DFT results

clean Si(001)-2×1, with its top layer of Ge, reaction Pb (adatom) + Ge (top layer) → Pb (top layer) + Ge (adatom) (incorporation of an adatom), 2.36 nm² cell; r²SCAN+rVV10; Hirshfeld charge of the Pb atom (as an adatom) 0.28 e; Hirshfeld charge of the Pb atom (in the top layer) 0.11 e